First-principles data

Q: What does hybrid DFT (HSE06) give for substitutional Zr on the Y site (ZrY) in cubic yttrium(III) oxide (Ia3̄) (on the 8a site with 6 O neighbours at a mean 2.28 Å) (remark: a lower state may be missing; this method missed its lab check on levels)?
A: The emission width at 300 K (hole capture at charge 0) is 0.69 eV.

Q: What does CCSD(T)//ωB97X-D3(BJ) give for the gas-phase dissociative electron attachment e⁻ + NEt2 → CH3CHNCH2CH3 + H⁻ (parent molecule: diethylaminyl radical) (remark: not checked against measurements)?
A: The thermochemical threshold energy at 0 K is 0.50 eV.

Task: estimate the hybrid DFT (HSE06) result for an interstitial H atom adjacent to substitutional Sr on the Hf site (Hᵢ–Sr_Hf) in baddeleyite-type hafnium dioxide (net spin 1 μB at charge -2 and 0 μB at charge -3) (remark: one charge is never the lowest (negative U); the pair isn't bound at some charges; one vibration describes it poorly; the host also self-traps holes; such barriers missed their lab check, and real ones can be far lower).
Answer: Marcus capture barrier (hole capture at charge -3) 0.10 eV

Task: estimate the optB88-vdW//rev-vdW-DF2 result for CHCC* decomposition to CH* + C2* on an Si-terminated IrSi(011) slab with axes labelled so that b < a < c (remark: the same calculation in rev-vdW-DF2 missed its lab check).
Answer: activation barrier from the adsorbed reactant 1.47 eV

Q: What does B2GP-PLYP-D3(BJ)//ωB97X-D3(BJ) give for gaseous CoO(OH) (name: hydroxooxocobalt) (remark: not checked against measurements; a ground state's spin is unsure)?
A: The adiabatic ionization energy is 10.96 eV.

Q: What does DFT (r2SCAN) give for an O atom (bonded to 4 In; 2.70 Å from the defect) at interstitial H (charge -1; as H on metal; nearest metals In at 1.8 Å, In at 2.1 Å, Zn at 2.3 Å, In at 3.2 Å and In at 3.3 Å) in amorphous multicomponent oxide with In, Ga and Zn cations in a mole ratio of 5:1:3 (remark: not checked against measurements; a learned potential made the glass; usually not the lowest form at this charge; includes a lasting rearrangement of the glass; without the cell's charged background, about 0.2 eV higher per unit of positive charge; with the core hole its sign may differ)?
A: The initial-state O 1s binding-energy shift (relative to its element's mean in the defect-free film) is -0.37 eV and the initial-state O 1s binding-energy shift (relative to the same atom without the defect) is -0.16 eV.

Task: estimate the r2SCAN+rVV10//rev-vdW-DF2 result for H adatom on Ru(0001) precovered with 9.8 CO per nm² (1.02 nm² cell) (remark: the same calculation in rev-vdW-DF2 missed its lab check on clean surfaces).
Answer: formation energy (against H2(g)) -0.57 eV and change in adsorption energy from the clean surface (positive if weaker) 0.15 eV

Q: What does r2SCAN+rVV10//rev-vdW-DF2 give for the N(CH₃)₂ detachment step on Al–Co-terminated CoAl(110) (AlCp(N(CH₃)₂)2* → AlCp(N(CH₃)₂)* + N(CH₃)₂*) (remark: this method puts whole depositions too far uphill; the program warned about an electronic state; the slab's lower magnetic state isn't used)?
A: The reaction energy (each species adsorbed separately) is -0.07 eV.

Q: What does PBEsol ΔSCF on r2SCAN geometries give for an O atom (bonded to 2 Ti at 2.05 to 2.14 Å and 2 Hf at 2.17 to 2.18 Å; 2.1 Å into the monoclinic HfO2(010) from the electrode's outer plane) in a stack of m-phase HfO₂(010) film between TiN(001) contacts with 7.5 added oxygen atoms per square nanometer (remark: atoms' shifts narrowly missed their lab check; one small model of the interface; the shift's zero is unsure by a few tenths of an eV)?
A: The core-level O 1s binding-energy shift (relative to the mean line 3 to 5.5 Å from the metal in the monoclinic HfO2(010)) is -0.79 eV, the initial-state part of the O 1s shift (relative to the mean line 3 to 5.5 Å from the metal in the monoclinic HfO2(010)) is -0.18 eV and the final-state (screening) part of the O 1s shift (relative to the mean line 3 to 5.5 Å from the metal in the monoclinic HfO2(010)) is -0.61 eV.

Task: estimate the r2SCAN+rVV10 result for the removal of one surface atom as SiCl4(g) on Cl-saturated Si(111) (one Cl bonded to each top Si atom) after 10.4 Cl per nm² has been adsorbed (1.15 nm² cell) (remark: not checked against measurements; a rebuilt layer, which a real surface needn't reach; an upper bound).
Answer: removal energy (at the easiest site found, with any ligands taken from the surface) 3.83 eV

Task: estimate the ωB97M-V//r2SCAN+rVV10 result for the reaction Mo(C6H6)2 → Mo(C6H6)* + C6H6 on SiOCH, modeled as methylated amorphous SiO₂ with 2.8 Si-CH₃ and 1.4 OH per nm² (1.45 nm² cell) (remark: not checked against measurements; a structure isn't fully relaxed; one patch of a glass that a learned potential made; the slab may have a lower form).
Answer: reaction energy (from the separated reactants to the separated products) 2.00 eV

Q: What does DD-RSH-CAM give for substitutional La on the Ga site (LaGa) in α-gallium mononitride?
A: The zero phonon line (electron capture at charge +1) is 3.17 eV, the relaxation energy (electron capture at charge +1) is 0.68 eV, the mean phonon energy (electron capture at charge +1) is 55 meV, the lower bound on the Huang Rhys factor (electron capture at charge +1) is 12.4, the classical barrier to nonradiative capture (electron capture at charge +1) is 2.25 eV and the emission peak if radiative (electron capture at charge +1) is 2.48 eV.

Task: estimate the r2SCAN-D4//PBE0-D3(BJ) result for the gas-phase reaction [GeBr2]2 → 2 GeBr2 (remark: not checked against measurements).
Answer: dissociation enthalpy at 298 K 81.0 kJ/mol

Task: estimate the PBEsol on rescaled r2SCAN geometries result for H migration by the interstitial mechanism in Cu (Fm-3m) (remark: the same calculation in r2SCAN missed its lab check on activation energies).
Answer: migration barrier for diffusion in three dimensions (without zero-point energy) 0.41 eV and migration barrier for diffusion in three dimensions (with zero-point energy from r2SCAN) 0.45 eV

Q: What does r2SCAN+rVV10 give for (tert-butyl)(dimethylamino)dimethylsilane adsorbed on pristine (100) surface of TiN (1.16 nm² cell) (remark: not checked against measurements)?
A: The molecular adsorption energy (negative if bound) is -1.10 eV.

Task: estimate the harmonic transition-state theory on rev-vdW-DF2 result for the loss of one H atom from adsorbed NH₂NH to the Rh(111) surface, leaving NH₂N* and H* (remark: this method missed its lab check on barriers).
Answer: log10 of the forward rate constant in s⁻¹ (200 °C) 1.9, log10 of the forward rate constant in s⁻¹ (300 °C) 3.9, log10 of the forward rate constant in s⁻¹ (400 °C) 5.4 and log10 of the backward rate constant in s⁻¹ (300 °C, per site at unit coverages) 1.2

Task: estimate the optB88-vdW//rev-vdW-DF2 result for SiI₂OC(CH₃)(CHC(CH₃)(O))* → SiIOC(CH₃)(CHC(CH₃)(O))* + I* on Si-terminated CoSi₂(111) (remark: not checked against measurements).
Answer: reaction energy (each species adsorbed separately) -0.25 eV

Task: estimate the r2SCAN+rVV10 result for the reaction P-O + H2 → P-H + H-O of one molecule with one P-O bond in phosphosilicate glass with one P to eight Si (modelled as Si32P4O74) (at one 1.55 Å bond picked as typical, with the attacked P bonded to 4 O, and the leaving O to 1 P and 1 Si at an angle of 145° to the bond, with the molecule beside it, before it reacts) (remark: the glass is a bond-switching model).
Answer: Bader charge of the attacked P 3.76 e, Bader charge of the leaving O -1.60 e, Bader charge of the molecule's attacking H -0.01 e and Bader charge of the transferred H 0.01 e

Task: estimate the DFT (PBEsol) result for ZrO₂ with the monoclinic P21/c structure and dual cation substitution by La (6.25%) and W (3.12%) (stress-free, one quasi-random Zr29La2WO64 cell).
Answer: mean static permittivity (at fixed strain) 22.2, lowest principal static permittivity (at fixed strain) 17.8, middle principal static permittivity (at fixed strain) 23.2 and highest principal static permittivity (at fixed strain) 25.6

Q: What does CCSD(T)//ωB97X-D3(BJ) give for ion-pair dissociation of gaseous AsF into As⁺ and F⁻ by electron impact (remark: not checked against measurements; an atom's spin-orbit lowering may be too small)?
A: The thermochemical threshold energy at 0 K is 10.56 eV.

Task: estimate the r2SCAN + T-matrix and Boltzmann transport result for As on Al's site in wurtzite AlN (P63mc) (charge -2, As relaxed off the site, no free-carrier scattering, 1e20 defects/cm³, averaged over directions) (remark: this method missed its lab check on dopants that give free carriers; the defect's scattering is probably a little low).
Answer: lattice thermal conductivity at 200 K 125 W/(m K), lattice thermal conductivity at 400 K 77.2 W/(m K) and lattice thermal conductivity at 600 K 59.3 W/(m K)

Q: What does hybrid DFT (HSE06) give for a Ga vacancy near the interface of Al2O3 on GaN(0001) (6.1 Å into the GaN from interface 1, the Ga face, (0001), of GaN against Al2O3, at a site bonded to 4 N) (remark: one site in one model; the defect moves or rebonds away from this site; not converged with the cell's size; this method missed its lab check)?
A: The transition level above valence band of GaN (+4/+3) is 0.27 eV, the transition level below conduction band of GaN (+4/+3) is 2.94 eV, the transition level above valence band of amorphous Al2O3 (+4/+3) is 0.64 eV, the transition level below conduction band of amorphous Al2O3 (+4/+3) is 4.80 eV, the transition level above valence band of GaN (+3/+2) is 1.00 eV and the transition level below conduction band of GaN (+3/+2) is 2.21 eV.

Q: What does LDA on r2SCAN+rVV10 geometries give for a wurtzite Al₀.₆₇Sc₀.₃₃N(0001) film sandwiched between two Al(111) electrodes under short-circuit boundary conditions (8 cation planes thick, ordered alloy with zigzag chains of the rarer cation, fcc Al strained to fit the film, abrupt single-domain model, with 1/3 N removed for each outermost cation at its top interface, polarized toward the top interface) (remark: the same calculation in HSE06 missed its lab check; an electrode reconstructed; a band edge may be pinned at the Fermi level)?
A: The electron barrier (interface that the polarization points away from) is 0.59 eV, the electron barrier (interface that the polarization points toward) is 0.25 eV, the hole barrier (interface that the polarization points away from) is 2.10 eV and the hole barrier (interface that the polarization points toward) is 2.43 eV.

Task: estimate the DFT (r2SCAN) result for a free-standing [111] nanowire (d = 0.57 nm) of rhodium aluminide (Pm3̄m) (10 atoms per repeat, as Al5Rh5) (remark: not checked against measurements).
Answer: excess energy over the bulk crystal (0 K) 1.469 eV/atom and excess energy per nominal surface area (0 K) 2.54 J/m²